r²SCAN+rVV10 run on Ca2CdSbP [Cmc21] finished: average electron effective mass = 0.40 mₑ
r²SCAN+rVV10 run on potassium silver tantalum sulfide K₃Ag₃Ta₂S₈ [No. 15] finished: average electron effective mass = 3.90 mₑ
r2SCAN run on cobalt aluminum chromium sulfide CoAl₂Cr₃S₈ [No. 160] finished: average electron effective mass = 1.60 mₑ
r2SCAN run on Na₂LiAsS₄ [No. 121] finished: average electron effective mass = 0.68 mₑ
r2SCAN run on Li5NBr2 [Immm] finished: average electron effective mass = 0.39 mₑ
r2SCAN run on calcium magnesium nitride [No. 164] finished: average electron effective mass = 0.26 mₑ
r2SCAN run on Lu2WO6 [C2/c] finished: average electron effective mass = 6.00 mₑ
r2SCAN run on Li₁₀B₁₄O₂₅Cl₂ [No. 196] finished: average electron effective mass = 2.00 mₑ